First-principles data

* Ta₄AlGe [I422]: PET-MAD-S 1.6 (machine-learned potential) bulk modulus B 173 GPa
* ordered Na₂Se₀.₂₅S₀.₇₅ [Pm3̄m]: GGA-PBEsol bulk modulus B 29 GPa
* TiMoSi₂ [Pmm2]: GGA-PBEsol bulk modulus B 176 GPa
* NiRhCo₈ [P4/m]: SevenNet-0 (machine-learned potential) bulk modulus B 191 GPa
* Ru₃Zn [Pmmm]: SevenNet-0 (machine-learned potential) bulk modulus B 249 GPa
* ScHfPtZn [P4mm]: PET-OMAD-S (machine-learned potential) bulk modulus B 111 GPa
* ordered Ge₀.₇₅Si₀.₂₅O₂ [Pmmm]: PET-OMAD-S (machine-learned potential) bulk modulus B 238 GPa
* Mg₃BiI₃ [Pm]: r²SCAN bulk modulus B 13 GPa
* Ni₂CoIn₃ [Cmmm]: MACE-MPA-0 (machine-learned potential) bulk modulus B 90 GPa
* Sr₆Te₃S₂Se [C2]: GGA-PBEsol bulk modulus B 41 GPa
* LiCdAlTe3 [Cm]: MACE-MPA-0 (machine-learned potential) bulk modulus B 29 GPa
* Na2YBiO4 [P2/m]: HSE bulk modulus B 83 GPa
* InGa2Al2N5 [I-4m2]: GGA-PBEsol bulk modulus B 181 GPa
* Ca₄Ru [Pm3̄m]: PET-OMat-S (machine-learned potential) bulk modulus B 28 GPa
* ordered Cd₀.₂₅Zn₀.₇₅O [R3m]: SevenNet-l3i5 (machine-learned potential) bulk modulus B 122 GPa
* IrB2 [Pmmn]: PET-MAD-S 1.6 (machine-learned potential) bulk modulus B 248 GPa
* Cu2PbSe2Te [Imm2]: PET-MAD-S 1.6 (machine-learned potential) bulk modulus B 53 GPa
* L21 TiPd₂In: GGA-PBEsol bulk modulus B 163 GPa
* ZrPdIn₅ [P4/mmm]: GGA-PBEsol bulk modulus B 86 GPa
* α-titanium [P6₃/mmc]: r²SCAN bulk modulus B 117 GPa; vs expt.: bulk modulus = 106.4 GPa (300 K, isothermal)
* Zn₇S₂Se₂Te₃ [R3m]: GGA-PBEsol bulk modulus B 60 GPa
* strontium tin oxide [Cmcm]: PET-OMAD-S (machine-learned potential) bulk modulus B 132 GPa
* CaAuMgSi₂ [I4̄m2]: GGA-PBEsol bulk modulus B 80 GPa
* Ag₂HgSnS₂Te₂ [C2]: MACE-MPA-0 (machine-learned potential) bulk modulus B 36 GPa